[PBE0-D3(BJ)//ωB97X-D3(BJ)] Cd + H dissociation channel of the isolated CdH molecule (remark: not checked against measurements): bond dissociation energy at 0 K = 0.77 eV
[PBE0-D3(BJ)//ωB97X-D3(BJ)] BHF + Cl channel of gas-phase BHFCl dissociation (remark: not checked against measurements): bond dissociation energy at 0 K = 5.26 eV
[r2SCAN-D4//ωB97X-D3(BJ)] LaHCl + Cl channel of gas-phase LaHCl2 dissociation (remark: not checked against measurements): bond dissociation energy at 0 K = 5.28 eV
[B2GP-PLYP-D3(BJ)//ωB97X-D3(BJ)] gas-phase dissociation InMe(iBu) → In(iBu) + CH3 (remark: not checked against measurements): bond dissociation energy at 0 K = 1.04 eV
[ωB97M-V//ωB97X-D3(BJ)] gas-phase dissociation Ta(NtBu)(NEt2) → Ta(NEt2) + NtBu (remark: not checked against measurements): bond dissociation energy at 0 K = 5.82 eV
[PBE0-D3(BJ)//ωB97X-D3(BJ)] gas-phase dissociation GaH2(OMe) → GaH2 + OCH3 (remark: not checked against measurements): bond dissociation energy at 0 K = 3.80 eV
[ωB97M-V//ωB97X-D3(BJ)] the gas-phase dissociation CF3SO3H → CF3SO3 + H, parent molecule: trifluoromethanesulfonic acid (remark: not checked against measurements): bond dissociation energy at 0 K = 4.70 eV
[ωB97M-V//ωB97X-D3(BJ)] bond scission in a free SeH(NH2) molecule to form SeH and NH2 (remark: not checked against measurements): bond dissociation energy at 0 K = 2.32 eV
[r2SCAN-D4//ωB97X-D3(BJ)] gas-phase dissociation SiH(OMe) → Si(OMe) + H (remark: not checked against measurements): bond dissociation energy at 0 K = 3.03 eV
[PBE0-D3(BJ)//ωB97X-D3(BJ)] gas-phase dissociation BCl2(OiPr) → BCl2 + OiPr (remark: not checked against measurements): bond dissociation energy at 0 K = 5.68 eV
[B2GP-PLYP-D3(BJ)//ωB97X-D3(BJ)] gas-phase dissociation Nb(vinyl)Cl4 → Nb(vinyl)Cl3 + Cl (remark: not checked against measurements): bond dissociation energy at 0 K = 3.22 eV
[r2SCAN-D4//ωB97X-D3(BJ)] bond scission in a free MgI(NH2) molecule to form MgI and NH2 (remark: not checked against measurements): bond dissociation energy at 0 K = 3.29 eV
[r2SCAN-D4//ωB97X-D3(BJ)] CF3CH=CHCF3 → CF3CHCHCF2 + F (gas phase), parent molecule: (E)-1,1,1,4,4,4-hexafluoro-2-butene (remark: not checked against measurements): bond dissociation energy at 0 K = 4.54 eV
[r2SCAN-D4//ωB97X-D3(BJ)] the gas-phase dissociation CuCl(NMe3) → CuCl + NMe3 (remark: not checked against measurements): bond dissociation energy at 0 K = 2.10 eV
[PBE0-D3(BJ)//ωB97X-D3(BJ)] CH2Cl + I channel of gas-phase CH2ClI dissociation (remark: not checked against measurements): bond dissociation energy at 0 K = 2.06 eV
[CCSD(T)//ωB97X-D3(BJ)] the gas-phase dissociation AsH2(OEt) → AsH2 + OEt (remark: not checked against measurements; a structure keeps a stray imaginary mode): bond dissociation energy at 0 K = 2.88 eV